* Ba2Sr2AsBiO (Imm2): r2SCAN+D3(BJ)-ATM effective mass of electrons 0.25 m_0
* Fr2CsBiH2F4 (No. 139): PBEsol effective mass of electrons 1.06 m_0
* Ge7SSe5Te (No. 160): r2SCAN (remark: doubtful: it relaxed to a cell whose proportions differ from the given one's by over 8%) effective mass of electrons 0.25 m_0
* Ba2ZnO2Cl2 (No. 12): LDA effective mass of electrons 0.42 m_0
* Sr3Al2MoO9 (P-3m1): r2SCAN+D3(BJ)-ATM (remark: doubtful) effective mass of electrons 1.04 m_0
* Ti2Ru3Bi2 (No. 160): PBEsol (remark: doubtful: the gap is so narrow that the bands may be inverted) effective mass of electrons 0.72 m_0
* MgCd3SeTe3 (Amm2): r2SCAN effective mass of electrons 0.12 m_0
* Ag2ZnSiTe4 (I-4): PBEsol effective mass of electrons 0.07 m_0
* Rb2Sc2F4BrCl3 (No. 107): r2SCAN+D3(BJ) (remark: doubtful) effective mass of electrons 1.71 m_0
* Sc5AuS8 (No. 216): LDA effective mass of electrons 0.33 m_0
* CsRbTlInTe2 (No. 6): LDA effective mass of electrons 0.92 m_0
* Be2CdZnSe4 (No. 160): MS-PBEl effective mass of electrons 0.17 m_0
* AgYSSe (R3m): LDA effective mass of electrons 1.01 m_0
* BaSrCa2O4 (No. 65): SCAN+rVV10 (remark: doubtful) effective mass of electrons 0.56 m_0
* MgCd2ZnTe4 (Pmm2): r2SCAN effective mass of electrons 0.13 m_0
* CdSc2SeTe3 (No. 1): HSE06 (remark: doubtful) effective mass of electrons 0.56 m_0